Calculated properties

crystal, space group, case, functional, result
Fr4ZnP2, R-3m, -, SCAN, effective mass of electrons 0.23 mₑ
LuBa2O3F, No. 129, -, SevenNet-l3i5+D3(BJ) (machine-learned potential), c44 30.54 GPa; Poisson's ratio (Voigt–Reuss–Hill average) 0.295; longitudinal wave velocity of the polycrystalline aggregate 4.423 km s⁻¹; S-wave velocity of the polycrystalline material 2.384 km s⁻¹; Debye temperature derived from elastic moduli 301.7 K
Rb2VF4, I4/mmm, "+1% biaxial strain in the (001) plane, other dimensions held", EV93, magnetization M 0.00 μB/atom
Sn3S2Se4, No. 8, "+1.5% (001) biaxial strain, out-of-plane dimension fixed", PBEsol+D3(BJ), calculated energy band gap 0.72 eV